crystal & case & method & remark & smallest-magnitude principal value of the ²⁹Si hyperfine tensor [MHz] & ²⁹Si hyperfine parameter A$_{2}$ (principal values ordered by magnitude) [MHz] & ²⁹Si HF tensor principal value A$_{ii}$ (largest in magnitude) [MHz] \\
\hline
4H-SiC & Si-site Ta, 4H polytype, charge -1, spin 1, on the quasi-cubic site of Si, about C3v symmetry, nucleus: Si with 4 C at 1.83 to 1.90 Å, 3.14 Å from the atom with the most spin, mean of 6 alike & HSE06 & the isotropic part lacks core polarization & -24.8 & -25.4 & -28.6 \\